formula, space group, method, result
Mg3Cd2ZnS6, P-4m2, DFT (PBEsol), hole conductivity effective mass (directional harmonic mean) 0.510 m_e; VRH shear modulus G 19.46 GPa; E_Hill 52.83 GPa; stiffness matrix element C11 95.24 GPa; stiffness matrix element C12 36.03 GPa
Al3AsSb2, #156, MGGAC, hole conductivity effective mass (directional harmonic mean) 0.289 m_e
Al2VAsO8, #216, PBEsol+U, hole conductivity effective mass (directional harmonic mean) 1.580 m_e
CdZn2STeSe, #5, DFT (PBEsol), hole conductivity effective mass (directional harmonic mean) 0.212 m_e; VRH shear modulus G 22.77 GPa; E_Hill 60.42 GPa; polycrystalline Poisson's ratio ν (Hill average) 0.327; longitudinal acoustic velocity (polycrystalline average) 4.059 km s⁻¹